Calculated properties

Task: estimate the DFT-HSE06 result for the (Ga_Si + O_C) complex in 4H-SiC (4H polytype, charge 0, spin 1/2, on the hexagonal site of Si and the quasi-cubic site of C, about C1 symmetry, nucleus: Si with 4 C at 1.88 to 1.89 Å, 2.9 Å from the atom with the most spin) (remark: the isotropic part lacks core polarization).
Answer: isotropic ²⁹Si hyperfine parameter A_iso -31.5 MHz and anisotropic HF interaction constant b for ²⁹Si (defined by A∥ = a + 2b) -1.28 MHz

Task: estimate the DFT-HSE06 result for the (Ga_Si + Crᵢ) complex in diamond cubic Si (#227) (charge 0, spin 5/2, about C3v symmetry, nucleus: Si with 4 Si at 2.36 Å, 4.53 Å from the atom with the most spin, mean of 3 alike) (remark: the isotropic part lacks core polarization).
Answer: isotropic ²⁹Si hyperfine parameter A_iso -2.78 MHz and anisotropic HF interaction constant b for ²⁹Si (defined by A∥ = a + 2b) -0.19 MHz